Calculated properties

Calculations on Mg2ZnS3 (Cc) with derived from HSE06, and from the study of self-trapping (r2SCAN, with the carrier's self-interaction removed), with any spin-orbit correction yield a theoretical band gap, with any spin-orbit shift, less the depth of the self-trapped hole's level of 2.94 eV.
Calculations on Li3VO4 (Pmn21) with derived from HSE06, and from the study of self-trapping (r2SCAN, with the carrier's self-interaction removed), with any spin-orbit correction yield a theoretical band gap, with any spin-orbit shift, less the depth of the self-trapped hole's level of 3.94 eV.
Calculations on orthorhombic barium metagermanate with derived from HSE06, and from the study of self-trapping (r2SCAN, with the carrier's self-interaction removed), with any spin-orbit correction yield a theoretical band gap, with any spin-orbit shift, less the depth of the self-trapped hole's level of 3.29 eV.
With derived from HSE06, and from the study of self-trapping (r2SCAN, with the carrier's self-interaction removed), with any spin-orbit correction, we obtain for BaGeTeO6 (P312) a theoretical band gap, with any spin-orbit shift, less the depth of the self-trapped hole's level of 2.33 eV.
With derived from HSE06, and from the study of self-trapping (r2SCAN, with the carrier's self-interaction removed), with any spin-orbit correction, we obtain for Mg3MoO6 (R3) a theoretical band gap, with any spin-orbit shift, less the depth of the self-trapped hole's level of 1.74 eV.
With derived from HSE06, and from the study of self-trapping (r2SCAN, with the carrier's self-interaction removed), with any spin-orbit correction, we obtain for Bi3NbO7 (C2221) a theoretical band gap, with any spin-orbit shift, less the depth of the self-trapped hole's level of 1.58 eV.
Calculations on α-cuprous aluminum chloride with derived from HSE06, and from the study of self-trapping (r2SCAN, with the carrier's self-interaction removed), with any spin-orbit correction yield a theoretical band gap, with any spin-orbit shift, less the depth of the self-trapped hole's level of 3.82 eV.
Calculations on Mg3TeO6 (R-3) with derived from HSE06, and from the study of self-trapping (r2SCAN, with the carrier's self-interaction removed), with any spin-orbit correction yield a theoretical band gap, with any spin-orbit shift, less the depth of the self-trapped hole's level of 2.93 eV.
With derived from HSE06, and from the study of self-trapping (r2SCAN, with the carrier's self-interaction removed), with any spin-orbit correction, we obtain for zincospiroffite (Zn2Te3O8) a theoretical band gap, with any spin-orbit shift, less the depth of the self-trapped hole's level of 2.91 eV.
Calculations on potassium bisulfide (P21/m) with derived from HSE06, and from the study of self-trapping (r2SCAN+rVV10, with the carrier's self-interaction removed), with any spin-orbit correction yield a theoretical band gap, with any spin-orbit shift, less the depth of the self-trapped hole's level of 2.24 eV.
With derived from HSE06, and from the study of self-trapping (r2SCAN+rVV10, with the carrier's self-interaction removed), with any spin-orbit correction, we obtain for barium orthothiosilicate (P21/m) a theoretical band gap, with any spin-orbit shift, less the depth of the self-trapped hole's level of 3.04 eV.
Calculations on zincblende magnesium sulphide with derived from HSE06, and from the study of self-trapping (r2SCAN, with the carrier's self-interaction removed), with any spin-orbit correction yield a theoretical band gap, with any spin-orbit shift, less the depth of the self-trapped hole's level of 3.58 eV.
Calculations on zinc oxysulphate (P21/m) with derived from HSE06, and from the study of self-trapping (r2SCAN, with the carrier's self-interaction removed), with any spin-orbit correction yield a theoretical band gap, with any spin-orbit shift, less the depth of the self-trapped hole's level of 3.56 eV.
Calculations on rubidium hydrogen sulfide (P21/m) with derived from HSE06, and from the study of self-trapping (r2SCAN+rVV10, with the carrier's self-interaction removed), with any spin-orbit correction yield a theoretical band gap, with any spin-orbit shift, less the depth of the self-trapped hole's level of 1.99 eV.
Calculations on Ga3O3(PO4) (R3m) with derived from HSE06, and from the study of self-trapping (r2SCAN+rVV10, with the carrier's self-interaction removed), with any spin-orbit correction yield a theoretical band gap, with any spin-orbit shift, less the depth of the self-trapped hole's level of 3.22 eV.
Calculations on α-aluminium oxide with derived from HSE06, and from the study of self-trapping (r2SCAN, with the carrier's self-interaction removed), with any spin-orbit correction yield a theoretical band gap, with any spin-orbit shift, less the depth of the self-trapped hole's level of 5.82 eV.
With derived from HSE06, and from the study of self-trapping (r2SCAN, with the carrier's self-interaction removed), with any spin-orbit correction, we obtain for ZnAlON (Pmc21) a theoretical band gap, with any spin-orbit shift, less the depth of the self-trapped hole's level of 2.73 eV.
Calculations on Mg3Se2S (Cc) with derived from HSE06, and from the study of self-trapping (r2SCAN, with the carrier's self-interaction removed), with any spin-orbit correction yield a theoretical band gap, with any spin-orbit shift, less the depth of the self-trapped hole's level of 3.08 eV.
Calculations on InPO4·H2O (P-1) with derived from HSE06, and from the study of self-trapping (r2SCAN, with the carrier's self-interaction removed), with any spin-orbit correction yield a theoretical band gap, with any spin-orbit shift, less the depth of the self-trapped hole's level of 3.02 eV.
Calculations on xenotime erbium orthophosphate with derived from HSE06, and from the study of self-trapping (r2SCAN, with the carrier's self-interaction removed), with any spin-orbit correction (remark: 4f levels left out) yield a theoretical band gap, with any spin-orbit shift, less the depth of the self-trapped hole's level of 6.44 eV.
Calculations on low-temperature trilithium arsenate with derived from HSE06, and from the study of self-trapping (r2SCAN, with the carrier's self-interaction removed), with any spin-orbit correction yield a theoretical band gap, with any spin-orbit shift, less the depth of the self-trapped hole's level of 4.03 eV.
With derived from HSE06, and from the study of self-trapping (r2SCAN, with the carrier's self-interaction removed), with any spin-orbit correction, we obtain for Ga2Ge2O7 (C2/c) a theoretical band gap, with any spin-orbit shift, less the depth of the self-trapped hole's level of 2.18 eV.
Calculations on lutetium orthoaluminate perovskite with derived from HSE06, and from the study of self-trapping (r2SCAN, with the carrier's self-interaction removed), with any spin-orbit correction yield a theoretical band gap, with any spin-orbit shift, less the depth of the self-trapped hole's level of 6.28 eV.
Calculations on ordered Sn0.5Ge0.5O2 (Cmmm) with derived from HSE06, and from the study of self-trapping (r2SCAN, with the carrier's self-interaction removed), with any spin-orbit correction yield a theoretical band gap, with any spin-orbit shift, less the depth of the self-trapped hole's level of 1.63 eV.